DFT results

* CaCu$_4$Al$_8$ [No. 139]: DFT-LDA D(E) averaged from about 0.4 eV below to about 0.4 eV above E$_F$ 0.235 states/eV per atom
* ZrMo$_2$N$_3$ [No. 193], point defect $\mathrm{V_{Mo}}^{×}$, 36 atoms/cell: HISS D(E) averaged from about 0.4 eV below to about 0.4 eV above E$_F$ 0.290 states/eV per atom
* Sc$_4$PdNi$_2$Cu [No. 166], point defect $\mathrm{Zn_{Pd}}$, 1 out of 4: r2SCAN meta-GGA D(E) averaged from about 0.4 eV below to about 0.4 eV above E$_F$ 0.653 states/eV per atom
* VAu6Ag [P4/mmm]: r²SCAN+rVV10 D(E) averaged from about 0.4 eV below to about 0.4 eV above E$_F$ 0.617 states/eV per atom, highest spin magnetic moment among all atomic sites 2.755 Bohr magnetons
* L1₂-ordered Pt$_3$Ag, point defect $\mathrm{Li_{Pt}}$, 16.7% Li substitution: r²SCAN-L D(E) averaged from about 0.4 eV below to about 0.4 eV above E$_F$ 0.638 states/eV per atom
* Ta$_5$VSn$_2$ [No. 115], point defect $\mathrm{Mn_{V}}$, 1 out of 4: HSE06 hybrid DFT D(E) averaged from about 0.4 eV below to about 0.4 eV above E$_F$ 0.593 states/eV per atom, spin polarization P close to the Fermi level -27.50 %, total spin moment per cell 6.998 Bohr magnetons, highest spin magnetic moment among all atomic sites 4.028 Bohr magnetons
* FePt$_9$Ga$_2$ [No. 123]: DFT (PBEsol) (remark: not the ground state) D(E) averaged from about 0.4 eV below to about 0.4 eV above E$_F$ 0.703 states/eV per atom, spin polarization P close to the Fermi level -1.30 %, highest spin magnetic moment among all atomic sites 3.369 Bohr magnetons
* W3Mo3RuIr [R3]: DFT-LDA D(E) averaged from about 0.4 eV below to about 0.4 eV above E$_F$ 1.028 states/eV per atom
* WRu$_3$Si$_2$ [No. 123], point defect $\mathrm{N_{i}}^{×}$, 24 atoms/cell: DFT (PBEsol) (remark: doubtful) D(E) averaged from about 0.4 eV below to about 0.4 eV above E$_F$ 0.399 states/eV per atom
* FeSi [No. 221]: SG4 D(E) averaged from about 0.4 eV below to about 0.4 eV above E$_F$ 0.492 states/eV per atom
* AgAl$_5$ [No. 123]: r2SCAN meta-GGA D(E) averaged from about 0.4 eV below to about 0.4 eV above E$_F$ 0.353 states/eV per atom
* CoAu$_2$Cu$_3$Sn$_6$ [No. 156]: HSE06 hybrid DFT D(E) averaged from about 0.4 eV below to about 0.4 eV above E$_F$ 0.344 states/eV per atom
* Mg$_2$HfIn [No. 123], point defect $\mathrm{W_{Hf}}$, 1 out of 8: DFT (PBEsol) D(E) averaged from about 0.4 eV below to about 0.4 eV above E$_F$ 0.438 states/eV per atom
* ZrTiN [No. 59], point defect $\mathrm{C_{N}}$, 1 out of 8: AM05 D(E) averaged from about 0.4 eV below to about 0.4 eV above E$_F$ 0.704 states/eV per atom
* TiAu$_2$Al [No. 225], point defect $\mathrm{Ag_{Au}}$, 1 out of 16: r2SCAN meta-GGA D(E) averaged from about 0.4 eV below to about 0.4 eV above E$_F$ 0.534 states/eV per atom
* Sn4Ge3 [P1], neutral Li interstitial, 28-atom cell: DFT (PBEsol) D(E) averaged from about 0.4 eV below to about 0.4 eV above E$_F$ 0.158 states/eV per atom